First-principles data

## tetragonal Bi3Y2SbO8Br2 in I4mm, No. 107
DFT (r2SCAN) results
harmonic mean of the directional hole effective masses: 1.149 m_0
energy relative to the composition-weighted average of YBi2O4Br and YSb2O4Br in their P4/mmm forms: -9.392 meV/atom

## orthorhombic indium aluminum nitride (InAlN2) in Pmc21, No. 26, (010)-oriented surface, d_slab = 11.6 Å
DFT (PBE) results
surface energy γ: 1.4 J/m2

## InAlAs2 in P3m1, (11-20) surface, 4.1 Å film
DFT (PBEsol) results
electron affinity: 3.7 eV

## trigonal magnesium zinc oxide (MgZn3O4) in P3m1, No. 156, (11-20)-oriented surface, d_slab = 8.1 Å
PBEsol+D3(BJ) results
VBM depth below vacuum: 5.9 eV

## monoclinic hafnium zirconium titanium oxide (Hf2ZrTiO8) in Pm, No. 6, neutral vacancy on the oxygen sublattice (next to 2 Hf and 1 Zr), supercell size: 24 atoms, reference: pure elements
DFT (PBE) results
energy of formation: 5.9 eV

## tetragonal molybdenum nitride (MoN) in I4/mmm, No. 139, (101)-oriented surface, d_slab = 11.0 Å
DFT (LDA) results
DOS within ~0.2 eV of EF: 0.661 states/eV per atom

## triclinic Sn2Si4CGe5 in P1, No. 1, neutral native germanium interstitial, supercell size: 24 atoms, reference: pure elements
DFT (PBE) results
energy of formation: 2.5 eV

## tetragonal intermetallic BaSrBi in I4/mmm, No. 139
PET-MAD-S 1.6 (machine-learned potential) results
B0: 24 GPa

## bulk Janus 2H-MoSSe, +1.5% biaxial strain in the (0001) plane
PBE+D3(BJ) results
lattice parameter along the a axis: 3.260 Å
c: 12.30 Å

## rammelsbergite (NiAs2) in Pnnm, No. 58
DFT (PBE) results
DOS within ~0.4 eV of EF: 0.339 states/eV per atom

## rutile GeO2 in P42/mnm, (101) surface, 4.8 Å film
DFT (PBEsol) results
electron affinity: 4.7 eV

## orthorhombic AlB2P3 in Cmc21, No. 36, (110)-oriented surface, d_slab = 5.2 Å
PBE0@PBE results
calculated E_gap: 2.3 eV